Compound  System  Theory  Remark  Log10 of the backward rate constant in s⁻¹ (300 °C, per site at unit coverages)
the reaction Me-amd* → CH3NC(CH3)NCH2* + H* on Ru(10-15) precovered with 17.7 Si per nm²  1.35 nm² cell, Me-amd: N,N'-dimethylacetamidinate  harmonic transition-state theory on rev-vdW-DF2  this method missed its lab check on clean surfaces' barriers; an adsorbed state may be short-lived; the surface itself rearranges; the layer rearranges into a lower form than its reference; the layer is metastable; a lower path, on which other bonds change too, may exist  -4.8